Computed values

crystal & symmetry & system & theory & remark & result \\
\hline
HgPbTe2 & #115 & - & MACE-MPA-0 (machine-learned potential) & - & ΔHf -0.2 eV/atom \\
BaPb2Ta2O8 & #160 & - & LDA & - & mean atomic volume 16 Å^3/atom \\
C2N2Te & #64 & - & HSE06+BSE & - & binding energy Eb of the lowest-energy direct exciton 1.419 eV; optical reflectivity at a wavelength of 589 nm 11.17 %; index of refraction n for 589 nm light 2.004 \\
Pd2Ag3 & R-3m & - & r2SCAN & - & calculated density 10.97 g/cm3; ⟨dNN⟩ 2.823 angstrom; unit-cell parameter a 2.846 angstrom; unit cell dimension c 34.72 angstrom; mean bond length between the Pd site and its 12 nearest neighbours 2.835 angstrom \\
W2TiS6 & #187 & - & PET-MAD-S 1.6 (machine-learned potential) & doubtful: it includes the strain energy of another functional's geometry & ΔHf -1.1 eV/atom \\
Al6P4SbAs & #21 & - & HLE16 & - & calculated Eg^dir 2.154 eV \\
sulphur & #14 & -3.6% (100) biaxial strain, out-of-plane dimension fixed & HSE06+D3(BJ) & - & calculated Eg^dir 3.291 eV \\
MgHg3S4 & #160 & - & HSE06 & - & calculated bandgap 0.9 eV \\
Rb2SiH5F & I4mm & - & r2SCAN & - & effective mass of electrons 0.57 mₑ \\
Mg4Mo2N & #139 & - & PET-OMat-S (machine-learned potential) & - & ΔHf 0.4 eV/atom \\
Ta3Ru & #123 & +1.5% (001) biaxial strain, out-of-plane dimension fixed & r2SCAN & - & calculated bandgap 0.0 eV \\
NaSbSe2 & #15 & constrained to the NaSbS2 lattice & MACE-MPA-0 (machine-learned potential) & - & bulk modulus K 33 GPa \\